Simulation summary

| formula | system | method | remark | reaction energy (each species adsorbed separately) [eV] |
|---|---|---|---|---|
| reaction AlH2(acac)* → AlH(acac)* + H* on Ru(0001) | acac: acetylacetonate | r²SCAN+rVV10//rev-vdW-DF2 | this method puts whole depositions too far uphill | 0.02 |